Simulation summary

- Th5Pb4 (P63/mcm, no. 193): r²SCAN 6d orbital population per Th atom (occupied states) 2.9, mean energy of the filled thorium 6d states measured from the Fermi level -1.56 eV, 5f orbital population per Th atom (occupied states) 0.4, mean energy of the filled thorium 5f states measured from the Fermi level -1.06 eV, 6s orbital population per Pb atom (occupied states) 1.4, mean energy of the filled lead 6s states measured from the Fermi level -8.55 eV
- Ti2CoIrAs2 (Pm, no. 6): r²SCAN 3d orbital population per Ti atom (occupied states) 2.9, titanium 3d band centre (filled states only, valence band top at zero) -1.99 eV, 3d orbital population per Co atom (occupied states) 8.0, cobalt 3d band centre (filled states only, valence band top at zero) -1.75 eV, 5d orbital population per Ir atom (occupied states) 8.0, iridium 5d band centre (filled states only, valence band top at zero) -3.25 eV
- CaV(CO3)2 (R-3, no. 148): r²SCAN+U 3d orbital population per V atom (occupied states) 3.5, vanadium 3d band centre (filled states only, valence band top at zero) -0.79 eV, 2p orbital population per C atom (occupied states) 1.4, carbon 2p band centre (filled states only, valence band top at zero) -8.76 eV, 2p orbital population per O atom (occupied states) 4.8, oxygen 2p band centre (filled states only, valence band top at zero) -5.95 eV
- TiSiTe6 (C2/m, no. 12): r²SCAN+rVV10 3d orbital population per Ti atom (occupied states) 2.9, titanium 3d band centre (filled states only, valence band top at zero) -1.99 eV, 3p orbital population per Si atom (occupied states) 2.5, 5s orbital population per Te atom (occupied states) 1.9, tellurium 5s band centre (filled states only, valence band top at zero) -11.30 eV, 5p orbital population per Te atom (occupied states) 4.1
- Fr4ZnSb2 (R-3m, no. 166): r²SCAN+rVV10 3d orbital population per Zn atom (occupied states) 10, zinc 3d band centre (filled states only, valence band top at zero) -6.90 eV, 5s orbital population per Sb atom (occupied states) 1.8, antimony 5s band centre (filled states only, valence band top at zero) -7.94 eV, 5p orbital population per Sb atom (occupied states) 4.6, antimony 5p band centre (filled states only, valence band top at zero) -0.79 eV
- BiCoSe (Pmn21, no. 31): r²SCAN 6s orbital population per Bi atom (occupied states) 1.8, mean energy of the filled bismuth 6s states measured from the Fermi level -11.31 eV, 6p orbital population per Bi atom (occupied states) 3.1, mean energy of the filled bismuth 6p states measured from the Fermi level -3.49 eV, 3d orbital population per Co atom (occupied states) 7.9, mean energy of the filled cobalt 3d states measured from the Fermi level -1.83 eV
- Tl4Ta2Se11 (P-1, no. 2): r²SCAN+rVV10 6s orbital population per Tl atom (occupied states) 1.9, thallium 6s band centre (filled states only, valence band top at zero) -4.46 eV, 6p orbital population per Tl atom (occupied states) 1.0, 5d orbital population per Ta atom (occupied states) 3.7, 4p orbital population per Se atom (occupied states) 4.3, selenium 4p band centre (filled states only, valence band top at zero) -2.76 eV
- FePt4Zn3 (Pmma): r²SCAN 3d orbital population per Fe atom (occupied states) 6.4, mean energy of the filled iron 3d states measured from the Fermi level -3.90 eV, 5d orbital population per Pt atom (occupied states) 9.2, mean energy of the filled platinum 5d states measured from the Fermi level -3.50 eV, 3d orbital population per Zn atom (occupied states) 10, mean energy of the filled zinc 3d states measured from the Fermi level -7.44 eV
- Sc5In2Bi2 (Cmce, no. 64): r²SCAN+rVV10 6s orbital population per Bi atom (occupied states) 1.7, mean energy of the filled bismuth 6s states measured from the Fermi level -11.40 eV, 6p orbital population per Bi atom (occupied states) 4.0, mean energy of the filled bismuth 6p states measured from the Fermi level -2.93 eV
- Ca2Pt2Zn3Ga (Cm, no. 8): r²SCAN 4p orbital population per Ga atom (occupied states) 2.8, mean energy of the filled gallium 4p states measured from the Fermi level -2.89 eV
- HfCo4Rh (F-43m, no. 216): r²SCAN 5d orbital population per Hf atom (occupied states) 3.2, mean energy of the filled hafnium 5d states measured from the Fermi level -2.94 eV, 3d orbital population per Co atom (occupied states) 7.7, mean energy of the filled cobalt 3d states measured from the Fermi level -3.01 eV, 4d orbital population per Rh atom (occupied states) 8.3, mean energy of the filled rhodium 4d states measured from the Fermi level -2.81 eV
- C16H14FeN2O4S (P-1, no. 2): r²SCAN+rVV10 2p orbital population per N atom (occupied states) 3.6, nitrogen 2p band centre (filled states only, valence band top at zero) -5.56 eV, 1s orbital population per H atom (occupied states) 0.6, hydrogen 1s band centre (filled states only, valence band top at zero) -6.19 eV, 3d orbital population per Fe atom (occupied states) 6.8, iron 3d band centre (filled states only, valence band top at zero) -1.77 eV
- K3La2ScS6 (C2/m, no. 12): r²SCAN+rVV10 3p orbital population per K atom (occupied states) 6.0, potassium 3p band centre (filled states only, valence band top at zero) -12.62 eV, 5d orbital population per La atom (occupied states) 1.8, 4f orbital population per La atom (occupied states) 0.2, lanthanum 4f band centre (filled states only, valence band top at zero) -0.71 eV, 3d orbital population per Sc atom (occupied states) 1.5
- SrScIrO6 (P312, no. 149): r²SCAN 3d orbital population per Sc atom (occupied states) 1.2, mean energy of the filled scandium 3d states measured from the Fermi level -3.16 eV, 5d orbital population per Ir atom (occupied states) 5.8, mean energy of the filled iridium 5d states measured from the Fermi level -5.81 eV, 2p orbital population per O atom (occupied states) 4.9, mean energy of the filled oxygen 2p states measured from the Fermi level -2.76 eV
- Ti2Ru5GeB2 (P4/mbm, no. 127): r²SCAN 4p orbital population per Ge atom (occupied states) 2.8, mean energy of the filled germanium 4p states measured from the Fermi level -4.22 eV, 2p orbital population per B atom (occupied states) 2.4, mean energy of the filled boron 2p states measured from the Fermi level -4.31 eV
- C2H4N4O2S2 (P21/c, no. 14): r²SCAN+rVV10 2p orbital population per C atom (occupied states) 2.2, carbon 2p band centre (filled states only, valence band top at zero) -5.32 eV, 1s orbital population per H atom (occupied states) 0.5, hydrogen 1s band centre (filled states only, valence band top at zero) -8.04 eV, 2p orbital population per O atom (occupied states) 4.8, oxygen 2p band centre (filled states only, valence band top at zero) -3.79 eV
- Ca2Pt4Ge3Sb (P-4m2, no. 115): r²SCAN 5d orbital population per Pt atom (occupied states) 9.1, mean energy of the filled platinum 5d states measured from the Fermi level -3.87 eV, 4s orbital population per Ge atom (occupied states) 1.6, mean energy of the filled germanium 4s states measured from the Fermi level -9.14 eV, 4p orbital population per Ge atom (occupied states) 3.0, mean energy of the filled germanium 4p states measured from the Fermi level -3.96 eV
- La2Zn4Al3Si (P-4m2, no. 115): r²SCAN 5d orbital population per La atom (occupied states) 2.5, mean energy of the filled lanthanum 5d states measured from the Fermi level -2.32 eV, 4f orbital population per La atom (occupied states) 0.2, mean energy of the filled lanthanum 4f states measured from the Fermi level -1.62 eV, 3d orbital population per Zn atom (occupied states) 9.9, mean energy of the filled zinc 3d states measured from the Fermi level -7.71 eV
- LaYPt4Ge4 (P4mm, no. 99): r²SCAN 5d orbital population per Pt atom (occupied states) 8.9, mean energy of the filled platinum 5d states measured from the Fermi level -4.03 eV, 4s orbital population per Ge atom (occupied states) 1.4, mean energy of the filled germanium 4s states measured from the Fermi level -9.42 eV, 4p orbital population per Ge atom (occupied states) 2.8, mean energy of the filled germanium 4p states measured from the Fermi level -4.01 eV
- Pt2FeAl (P4/mmm, no. 123): r²SCAN 5d orbital population per Pt atom (occupied states) 9.0, mean energy of the filled platinum 5d states measured from the Fermi level -4.33 eV, 3d orbital population per Fe atom (occupied states) 6.5, mean energy of the filled iron 3d states measured from the Fermi level -3.40 eV, 3p orbital population per Al atom (occupied states) 2.3, mean energy of the filled aluminum 3p states measured from the Fermi level -5.37 eV
- Ba2Ir4GaGe4 (Cmcm, no. 63): r²SCAN 4p orbital population per Ga atom (occupied states) 2.1, mean energy of the filled gallium 4p states measured from the Fermi level -3.21 eV, 4s orbital population per Ge atom (occupied states) 1.5, mean energy of the filled germanium 4s states measured from the Fermi level -8.91 eV, 4p orbital population per Ge atom (occupied states) 2.9, mean energy of the filled germanium 4p states measured from the Fermi level -3.46 eV
- L21 ScPd2In: r²SCAN 3d orbital population per Sc atom (occupied states) 1.7, mean energy of the filled scandium 3d states measured from the Fermi level -2.54 eV, 4d orbital population per Pd atom (occupied states) 9.3, mean energy of the filled palladium 4d states measured from the Fermi level -3.37 eV, 5s orbital population per In atom (occupied states) 1.2, mean energy of the filled indium 5s states measured from the Fermi level -6.27 eV
- TiMnRuGe (I-4m2, no. 119): r²SCAN 4s orbital population per Ge atom (occupied states) 1.4, mean energy of the filled germanium 4s states measured from the Fermi level -10.16 eV, 4p orbital population per Ge atom (occupied states) 3.2, mean energy of the filled germanium 4p states measured from the Fermi level -4.39 eV
- CaVO(AsO4) (P21): r²SCAN 3d orbital population per V atom (occupied states) 3.2, vanadium 3d band centre (filled states only, valence band top at zero) -2.97 eV, 4s orbital population per As atom (occupied states) 0.5, arsenic 4s band centre (filled states only, valence band top at zero) -11.89 eV, 4p orbital population per As atom (occupied states) 1.2, arsenic 4p band centre (filled states only, valence band top at zero) -8.29 eV